Simulation summary

## ordered Hf0.5Zr0.5O2 in Pc, no. 7, F(O)-Y(Zr) pair, polar orthorhombic phase, Hf and Zr in alternate (001) planes, charge 0, on the O site with 2 Zr at 2.04 to 2.16 Å and 1 Hf at 2.13 Å
r2SCAN results
remark: such values missed their lab check, which had only other elements
initial-state Zr 3d core-level binding energy shift relative to the pristine crystal for an atom 3.0 Å from the defect center: 0.16 eV